crystal	space group	case	theory	result
SnZnSSe	R-3m, rhombohedral	-	HSE06	D(E) averaged from about 0.2 eV below to about 0.2 eV above EF 0.039 states/eV per atom
Ti2Hf2C3	I4/mmm, tetragonal	at the lattice parameters of Hf2Mo2C3	HSE06	D(E) averaged from about 0.2 eV below to about 0.2 eV above EF 0.308 states/eV per atom
ScLaSbTe	R3m, rhombohedral	at the lattice parameters of LaYSbTe	MS1	D(E) averaged from about 0.2 eV below to about 0.2 eV above EF 0.499 states/eV per atom; mean Fermi speed 5.095 10⁵ m/s
NbRuCu	I4mm	-	r2SCAN+SOC	D(E) averaged from about 0.2 eV below to about 0.2 eV above EF 0.615 states/eV per atom; mean Fermi speed 2.095 10⁵ m/s
Ba2PdGe	R3m	-	HSE06	D(E) averaged from about 0.2 eV below to about 0.2 eV above EF 0.410 states/eV per atom; mean Fermi speed 4.370 10⁵ m/s
NbW2S4Te2	Cm	at 1.5 GPa	optB88-vdW	D(E) averaged from about 0.2 eV below to about 0.2 eV above EF 0.415 states/eV per atom
Zn2LaMgGe2	P-3m1, trigonal	-	vdW-DF-cx	D(E) averaged from about 0.2 eV below to about 0.2 eV above EF 0.324 states/eV per atom
TaSc4Mg3	P4/mmm, tetragonal	-	MS-B86bl	D(E) averaged from about 0.2 eV below to about 0.2 eV above EF 1.021 states/eV per atom